zirconium nitride in Fm-3m, no. 225, under a constant hydrostatic pressure of 8 GPa, in tension along [100], other stresses relaxed, stress and strain counted from the hydrostatic state
functional: DFT (r2SCAN)
remark: past the first instability in r2SCAN
interatomic distance of the most elongated Zr-N neighbor pair at 10% strain in tension: 2.498 Å
interatomic distance of the most elongated Zr-N neighbor pair at 12.5% strain in tension: 2.555 Å
interatomic distance of the most elongated Zr-N neighbor pair at 13.4% strain in tension: 2.577 Å
interatomic distance of the most elongated Zr-N neighbor pair at 15% strain in tension: 2.612 Å
interatomic distance of the most elongated Zr-N neighbor pair at 17.5% strain in tension: 2.669 Å